formula & space group & system & theory & result \\
\hline
Cr3Mo3Si2 & R-3 & at 2.5 GPa & OFR2 & volume per atom 13 Å³ per atom \\
CdO$_{4}$SnZn$_{2}$ & P3m1, No. 156 & - & r2SCAN & density of states within about 0.2 eV of the Fermi energy 0.064 states/eV per atom \\